## lone copper adatom on a pseudomorphic Ni monolayer film on Ru(0001)
transition-state theory on PBEsol results
remark: not checked against measurements; the added element's arrangement is assumed; only a scale, as the barrier is under 3 kT
single-path hopping rate in the most favourable direction at 25 °C: 1.2e+11 s⁻¹
single-path hopping rate in the most favourable direction at 100 °C: 2.1e+11 s⁻¹
single-path hopping rate in the most favourable direction at 250 °C: 4.1e+11 s⁻¹
single-path hopping rate in the most favourable direction at 400 °C: 5.9e+11 s⁻¹

## a single W adatom on Cu(111) with Zn in a quarter of its top layer
transition-state theory on r²SCAN+rVV10 results
remark: not checked against measurements; the added element's arrangement is assumed
single-path hopping rate in the most favourable direction at 25 °C: 7.7e+07 s⁻¹
single-path hopping rate in the most favourable direction at 100 °C: 5.4e+08 s⁻¹
single-path hopping rate in the most favourable direction at 250 °C: 5.1e+09 s⁻¹
single-path hopping rate in the most favourable direction at 400 °C: 1.7e+10 s⁻¹

## single Ru adatom on the W(110) surface whose outermost layer is one-quarter Sn
transition-state theory on RPBE with r²SCAN+rVV10's prefactor results
remark: not checked against measurements; the added element's arrangement is assumed
single-path hopping rate in the most favourable direction at 25 °C: 9.4e-12 s⁻¹
single-path hopping rate in the most favourable direction at 100 °C: 4.3e-07 s⁻¹
single-path hopping rate in the most favourable direction at 250 °C: 0.086 s⁻¹
single-path hopping rate in the most favourable direction at 400 °C: 75 s⁻¹

## a single Cu adatom on one layer of pseudomorphic Cu on Ir(111)
transition-state theory on RPBE with r²SCAN+rVV10's prefactor results
remark: not checked against measurements; the added element's arrangement is assumed; only a scale, as the barrier is under 3 kT
single-path hopping rate in the most favourable direction at 100 °C: 1.4e+11 s⁻¹
single-path hopping rate in the most favourable direction at 250 °C: 3.1e+11 s⁻¹
single-path hopping rate in the most favourable direction at 400 °C: 4.8e+11 s⁻¹